compound  space group  system  method  result
beta-Ga2Se3  -  neutral Ga vacancy defect (Vac_Ga), Ga-rich  DFT (r2SCAN)  formation energy 3.28 eV
trigonal HfCd  P-3m1, no. 164  -  DFT (r2SCAN)  bulk modulus 84 GPa